First-principles data

Crystal, Case, Method, Remark, "Segregation energy E_seg (zero: solute substituting in bulk Al3Sc, negative: bound) [eV]"
Mg substituting for Al at the Σ5 (210)[001] symmetric tilt grain boundary in L12 Al3Sc, "substituting for Al 1.3 Å from the boundary plane, one solute atom per 1.12 nm²", r²SCAN, not checked against measurements, 0.14